C1 N2 Nb1 Ta2 (P3m1), (11-20) slab, 4.4 Å film
functional: GGA-PBEsol
workfunction: 4.15 eV